Computed values

crystal	system	theory	remark	initial-state part of the Sb 3d5/2 shift (relative to Sb bonded to 3 O in gaseous Sb(OEt)3) [eV]
α-cristobalite SiO2(101) slab with single (Q3) silanols at a coverage of 4.9 nm⁻²	Sb atom (in C5H14OSbSiTe; bonded to O and Te, and to O of the surface) of the adsorbed product of the step O-Sb(OEt)2* + Te(SiMe3)2 → O-Sb(OEt)(Te(SiMe3))* + SiMe3(OEt) (earlier: Sb(OEt)3 binds at O-H and loses OEt as EtOH), surface coverage 0.61 nm⁻²	r2SCAN ΔSCF on r2SCAN+rVV10 geometries	not checked against measurements; the product may have lower forms	0.96